| Formula | Space group | System | Method | Remark | Result |
|---|---|---|---|---|---|
| CmCl<sub>3</sub> | P6<sub>3</sub>/m | (10-10) face, 19.1 Å slab | DFT-HSE06 | - | net magnetization 1.75 Bohr magnetons per atom |
| Y4SnTe4 | C2/m | (010) surface, 8.6 Å film | r2SCAN+SOC | - | ionization potential 4.25 eV |
| Sc<sub>2</sub>S<sub>3</sub> | Fddd | In incorporated on the Sc sublattice (InSc) (site 2 of 2), substitution level 1/16 | DFT-PBEsol | - | ΔE<sub>sub</sub> 3.98 eV |
| Mg<sub>6</sub>Sn<sub>5</sub>Bi | C2/m | neutral Sn vacancy (VSn) (site 1 of 3), periodic cell with 24 atoms | DFT-PBEsol | - | D(E) averaged from about 0.4 eV below to about 0.4 eV above E<sub>F</sub> 0.407 states/eV per atom |
| Mg<sub>3</sub>Y<sub>3</sub>CuGe<sub>2</sub> | P-62m | - | SCAN+rVV10 | - | D(E) averaged from about 0.4 eV below to about 0.4 eV above E<sub>F</sub> 0.347 states/eV per atom |
| Ba<sub>2</sub>LaTaO<sub>6</sub> | R-3 | S incorporated on the O sublattice (SO), substitution level 1/18 | DFT-HSE06 | - | computed width of the largest electronic gap close to E<sub>F</sub> 3.996 eV; computed electronic gap between occupied and empty levels 3.996 eV |
| Au14CuIn | Amm2 | - | SG4 | - | D(E) averaged from about 0.4 eV below to about 0.4 eV above E<sub>F</sub> 0.298 states/eV per atom |
| Pb<sub>4</sub>SnSe<sub>4</sub>Te | R-3m | - | DFT-r2SCAN | doubtful | reciprocal of the direction-averaged inverse hole effective mass 0.115 m_0 |
| MoPt<sub>3</sub>Ni<sub>3</sub> | P6<sub>3</sub>/m | - | DFT-PBEsol | - | D(E) averaged from about 0.4 eV below to about 0.4 eV above E<sub>F</sub> 0.997 states/eV per atom |
| α-Cs<sub>2</sub>CdI<sub>4</sub> | - | In incorporated on the Cd sublattice (InCd), substitution level 1/4 | DFT-PBEsol | - | total spin magnetic moment of the cell 1 μ_B; largest on-site spin moment 0.267 μ_B |
| Bi2O2ClBr | P4mm | Hf substituting for Bi (site 2 of 2), 1 in 8 | r2SCAN+D3(BJ) | - | lattice constant a 3.905 Å; c-axis lattice parameter 7.721 Å; average of the 4 shortest interatomic distances from the doping site 2.077 Å; per-atom volume change ΔV/V<sub>0</sub> -0.605 % |
| Sc<sub>6</sub>As<sub>5</sub>Se | C2/m | (010) face, 5.7 Å slab | DFT (LDA) | - | D(E) averaged from about 0.2 eV below to about 0.2 eV above E<sub>F</sub> 0.531 states/eV per atom |